Calculated properties

Compound	Symmetry	Case	Functional	Surface energy σ [J/m2]
HgZnGe2As4	I-4	(121) surface	DFT-r2SCAN	0.56
bcc elemental lithium	-	(1 1 1) slab	DFT-r2SCAN	0.53